DFT results

HSE06 run on h-BN (space group P63/mmc), Si on B's site next to a vacancy of N, at the measured lattice, charge -1, spin 1/2, about C2 symmetry, nucleus: B with 3 N at 1.45 to 1.48 Å, 3.58 Å from the atom with the most spin finished: e²qQ/h for ¹¹B = 3.58 MHz, asymmetry parameter η = 0.14, net spin within the atom's Voronoi cell = 0.017 electrons, l = 0 projected spin population in the atom's PAW sphere = 0.001 electrons, p-projected spin magnetization within the atom's PAW sphere = 0.011 electrons
TASK on r2SCAN geometries run on BP (F-43m) with Se on 6.25% of the P sites (2.7×10²¹ cm⁻³), periodic array of neutral dopants, at the undoped r2SCAN lattice, no spin-orbit coupling (remark: not checked against measurements) finished: Fermi-surface band velocity as a fraction of the undoped band's, corrected for folding by the dopant superlattice = 0.98, spectral weight of the unfolded band at the Fermi surface = 92 %, Se-derived fraction of the band at the Fermi level E_F = 6.5 %, host band weight on the substitution site before doping (at the Fermi surface) = 3.9 %
r2SCAN+rVV10 with HSE06 band edges run on rhombohedral Bi3SbTe6 (space group No. 166), platinum interstitial (Pt_i), ordered alloy (remark: a lower state may be missing; a further charge may be stable; this method missed its lab check) finished: single stable charge state of the dopant = 0.00 e
DD-PBE0 on HSE06 geometries run on wurtzite GaN (space group P63mc), Sc on Ga's site next to a vacancy of N, charge -1, spin 1, about Cs symmetry, nucleus: Ga with 4 N at 1.92 to 1.95 Å, 5.42 Å from the atom with the most spin, mean of 2 alike (remark: the ground state is unsure; the isotropic part lacks core polarization) finished: A_iso(⁶⁹Ga) = 37.9 MHz, anisotropic part (A∥ − a_iso)/2 of the ⁶⁹Ga hyperfine interaction = 1.99 MHz
HSE06 + one-dimensional multiphonon theory run on monoclinic indium gallium zinc oxide InGaZnO4 (space group No. 10), gallium–vacancy defect pair (Ga_Zn–v_In), ordered cation arrangement, at the In site with 6 O nearest neighbours, mean distance 2.19 Å, net magnetization 1 μB in charge state -1 and 0 μB in charge state -2 (remark: such values missed their lab check badly, and real capture can be far faster) finished: electron capture cross-section σ_n at 300 K via direct multiphonon emission, defect charge q = -1 before capture = 3.9e-18 cm², electron capture cross-section σ_n at 150 K via direct multiphonon emission, defect charge q = -1 before capture = 7.7e-19 cm², electron capture cross-section σ_n at 450 K via direct multiphonon emission, defect charge q = -1 before capture = 8.2e-18 cm², electron capture coefficient C_n at 300 K by direct multiphonon capture, initial charge state -1 = 9e-11 cm³/s, apparent activation energy for thermally activated electron capture, from σ_n(T) near 300 K, capture at charge -1 = 0.05 eV
HSE06-D3(BJ)//r2SCAN+rVV10 run on bare c(4×4)β-reconstructed AlAs(001) surface, reaction H2(g) → H* + H* (dissociative adsorption) at the two atoms of one dimer (bare As and bare As), dimer in the middle position of its block, in-plane cell area 1.28 nm² (remark: not checked against measurements; other bonds change too) finished: reaction energy from separated reactants to product = 1.10 eV
LDA on r2SCAN+rVV10 geometries run on unsupported 6-cation-layer slab model of the rutile (P42/mnm) SnO2 (110) surface, p(2×1), clean surfaces, 2 substitutional In at Sn sites with 1 O vacancy per 43 Å² cell, dopants in the middle of the film (remark: not checked against measurements) finished: solution energy (taking up bixbyite In2O3 and giving off rutile SnO2) = 1.128 eV per In, absolute change in vacuum-level offset upon doping = 0.01 eV
HSE06+D3(BJ) run on O vacancy plus H close to the interface between amorphous SiO2 and a MoS2 monolayer, depth in a-SiO2 = 1.8 Å, relative to interface 1 (remark: one site in one model; includes a wider rearrangement of the stack; not checked against measurements) finished: binding energy of H relative to a free H atom (positive if bound), charge state +1 before and after binding = 4.13 eV, binding energy of H relative to a free H atom (positive if bound), charge state 0 before and after binding = 2.09 eV, energy to remove the bound H as a free atom, with E_F at the VBM of monolayer MoS2 = 2.70 eV, H binding energy vs. the free atom, positive when bound, E_F at the 1L-MoS2 CBM = 2.09 eV
rev-vdW-DF2 run on bilayer of H-WSeTe (Se-W-Te from the bottom) in AbA AbA stacking, sites labeled bottom to top, uppercase for anions and lowercase for cations (remark: not checked against measurements) finished: electrostatic potential of the top vacuum region relative to the bottom one = 1268.3 mV
rev-vdW-DF2//r2SCAN+rVV10 run on YF3(010) + 1 YF3 unit, reaction YCl2* + F* + SiCl4(g) → YCl3* + SiFCl3(g) at the added Y atom (originally bonded to 6 F), lateral cell area of 1.66 nm² (remark: not checked against measurements; a state may be metastable) finished: reaction energy of the ligand's uptake = -0.18 eV
transition-state theory on r2SCAN+rVV10 with PBEsol's prefactor run on lone Al adatom on an Mn-doped Al(111) surface (1/4 of top-layer sites substituted) (remark: not checked against measurements; the adatom is metastable, as it's lower once it enters or rearranges the surface; the adatom is partly embedded, or the surface buckles under it; the added element's arrangement is assumed; the prefactor is assumed, and may be tenfold off) finished: exchange rate per path with a surface atom at 25 °C = 200000 s⁻¹, exchange rate per path with a surface atom at 100 °C = 7.1e+06 s⁻¹, exchange rate per path with a surface atom at 250 °C = 4.2e+08 s⁻¹, exchange rate per path with a surface atom at 400 °C = 4e+09 s⁻¹
HSE06 run on 4H-SiC, magnesium–carbon defect pair (Mg_Si–C_i), 4H polytype, charge -1, spin 1/2, on the quasi-cubic site of Si, about Cs symmetry, nucleus: C with 3 Si at 1.82 Å and 1 Mg at 2.05 Å, 2.95 Å from the atom with the most spin, mean of 2 alike finished: ¹³C Fermi contact term a = 7.91 MHz, ¹³C anisotropic hyperfine parameter b (A∥ = a + 2b) = 1.34 MHz, net spin within the atom's Voronoi cell = 0.011 electrons, l = 0 projected spin population in the atom's PAW sphere = 0.001 electrons, p-projected spin magnetization within the atom's PAW sphere = 0.005 electrons
r²SCAN run on amorphous Ga-Zn oxide (Ga:Zn = 2:1), Ga atom (bonded to 4 O; 3.12 Å from the defect) at an O vacancy with one H 2.3 Å away (charge -1; as H on metal; the missing O was bonded to 2 Ga and 1 Zn; the metals nearest to the vacant site are Zn at 1.2 Å, Ga at 1.7 Å, Ga at 2.5 Å, Ga at 3.0 Å and Ga at 3.1 Å) (remark: such values missed their lab check; a learned potential made the glass; metals trap two of the electrons) finished: C_Q(⁷¹Ga) = 16.4 MHz, electric field gradient asymmetry parameter = 0.81
r2SCAN + T-matrix and Boltzmann transport run on corundum-type Ga2O3, magnesium dopant on a gallium site (Mg_Ga), defect charge +1, conc. 1E20 cm-3, w/o free-carrier scattering, directional avg. (remark: this method missed its lab check on dopants that give free carriers; the defect's scattering is probably a little low) finished: relative decrease in lattice thermal conductivity κ_L at 300 K = 14 %, added lattice thermal resistivity Δ(1/κ_L) at 300 K = 9.9 m K/kW
HSE06-D3(BJ)//r2SCAN+rVV10 run on OH-terminated Si(111) (one OH per top-layer Si), etch step (*Si)3Si(OH) + HBr(g) → (*Si)3SiBr + H2O(g) (HBr replacing OH), periodic slab with a lateral area of 1.15 nm² (remark: r2SCAN+rVV10 missed its lab check on barriers; a higher saddle may lie on the way; the saddle covers only a later part of the step) finished: reaction barrier measured from the adsorbed initial state = 0.58 eV
HISS run on missing O atom with Cl added, near the boundary of amorphous HfO2 on amorphous SiO2, depth in a-HfO2 = 1.2 Å, relative to interface 1 (remark: one site in one model; a metastable level in HSE06; the glass itself may hold the carrier; includes a wider rearrangement of the stack; the same calculation in HSE06 missed its lab check) finished: thermodynamic transition level ε(+1/0) relative to the valence band maximum of amorphous HfO2 = 5.61 eV